Computed values

Calculations on oxygen vacancy near the a-SiO2/a-InGaZnO4 interface (at a depth of 6.4 Å in amorphous InGaZnO4 from interface 1, with 1 Ga, 1 In and 1 Zn nearest neighbors) with TASK (remark: one site in one model; the glass itself may hold the carrier; a nearby site is lower; a lower state of another sort isn't counted; a lower structure may be missing; the same calculation in HSE06 missed its lab check) yield a defect level (+2/0) above E_V of a-InGaZnO4 of 1.89 eV.